Computed values

Na8SbSe7 (Cm), far pair; r²SCAN; shortest distance between the two Sb atoms 4.520 Å